1. NH2- and NH-covered beta-phase Si3N4(0001) (6.0 and 6.0 per nm², respectively), surface N atom (bonded to Si, and to W of the adsorbate; accepting an H bond from N; level with the adsorbate-free surface's top heavy atom) beside the adsorbed product of the step N-WCl4* + N2H4 → N-WCl3(NHNH2)* + HCl (earlier: WCl5 binds at N-H and loses Cl as HCl), adsorbed at an areal density of 0.67/nm²: PBEsol ΔSCF on r2SCAN+rVV10 geometries (remark: its lab check passed, but had no case like this; the product may have lower forms) N 1s BE (vs. E_vac of the adsorbate-free surface, one-point calibration to experiment) 400.65 eV, EB(N 1s) − EB(substrate N 1s) 0.10 eV
2. bare GaN(10-10), surface N atom (bonded to 3 Ga, and to Al of the adsorbate; 0.1 Å above the adsorbate-free surface's top heavy atom; one of 2 alike) beside reacted AlEt3 (split into C2H5Al (on Ga and N) and 2 × C2H5 (on Ga)), coverage 1.01 per nm²: r2SCAN ΔSCF on r2SCAN+rVV10 geometries (remark: its lab check passed, but had no case like this; other products may be lower) N 1s BE (vs. E_vac of the adsorbate-free surface, one-point calibration to experiment) 401.59 eV, EB(N 1s) − EB(substrate N 1s) -0.20 eV, initial-state part of BE(N 1s) − BE(substrate N 1s) -0.35 eV, final-state (screening) contribution to the N 1s binding energy shift from the substrate line 0.15 eV
3. α-cristobalite SiO2(101) with 4.9 single silanols per nm², N atom (in Cl3H2NW; bonded to 2 H and W) of the adsorbed product of the step O-WCl4* + NH3 → O-WCl3(NH2)* + HCl (earlier: WCl5 binds at O-H and loses Cl as HCl), coverage 0.61 per nm²: HSE06 ΔSCF on r2SCAN+rVV10 geometries (remark: its lab check passed, but had no case like this; the product may have lower forms) N 1s BE (vs. E_vac of the adsorbate-free surface, one-point calibration to experiment) 404.46 eV
4. aminated (001) surface of monoclinic HfO2 with 3.8 bridging NH2 and 3.8 bridging OH groups per nm², N atom (bonded to 3 H, and to Hf of the surface; donating an H bond to O) of intact adsorbed NH3, adsorbed at an areal density of 0.95/nm²: r2SCAN ΔSCF on r2SCAN+rVV10 geometries (remark: its lab check passed, but had no case like this; the surface is metastable, as it has a lower form) N 1s BE (vs. E_vac of the adsorbate-free surface, one-point calibration to experiment) 405.03 eV
5. clean (10-10) surface of AlN, surface N atom (bonded to 3 Al, and to Ge of the adsorbate; level with the adsorbate-free surface's top heavy atom) beside reacted GeH4 (split into GeH3 (on N) and H (on Al)), adsorbed at an areal density of 1.08/nm²: r2SCAN ΔSCF on r2SCAN+rVV10 geometries (remark: its lab check passed, but had no case like this; other products may be lower) N 1s BE (vs. E_vac of the adsorbate-free surface, one-point calibration to experiment) 402.04 eV, EB(N 1s) − EB(substrate N 1s) 0.93 eV, initial-state part of BE(N 1s) − BE(substrate N 1s) 0.78 eV, final-state (screening) contribution to the N 1s binding energy shift from the substrate line 0.15 eV
6. hydroxylated anatase TiO2(001) surface (4.7 terminal OH/nm²), N atom (in C7H11NTi; bonded to 2 C and Ti) of the adsorbed product of the step O-H* + O-Ti(C5H5)(NMe2)2* → (O)2Ti(C5H5)(NMe2)* + HNMe2 (earlier: TiCp(NMe2)3 binds at O-H and loses NMe2 as HNMe2), adsorbed at an areal density of 0.78/nm²: HSE06 ΔSCF on r2SCAN+rVV10 geometries (remark: its lab check passed, but had no case like this; the real surface's full reconstruction is left out; the product may have lower forms) N 1s BE (vs. E_vac of the adsorbate-free surface, one-point calibration to experiment) 402.95 eV
7. bare TiN(100), N atom (bonded to 2 C and Hf) of intact adsorbed Hf(NEtMe)4, coverage 0.56 per nm²: RPBE ΔSCF on r2SCAN+rVV10 geometries (remark: its lab check passed, but had no case like this; the hole is probably overscreened in this small cell; a charge-transfer final state, so the main line may lie higher) N 1s binding energy (referenced to the Fermi level, calibrated to one measured line) 398.66 eV, EB(N 1s) − EB(substrate N 1s) 1.44 eV
8. clean (110) surface of GaAs, N atom (bonded to 2 C and Hf, and to Ga of the surface; one of 2 alike) of intact adsorbed Hf(NMe2)4, adsorbed at an areal density of 0.74/nm²: HSE06 ΔSCF on r2SCAN+rVV10 geometries (remark: its lab check passed, but had no case like this) N 1s BE (vs. E_vac of the adsorbate-free surface, one-point calibration to experiment) 403.78 eV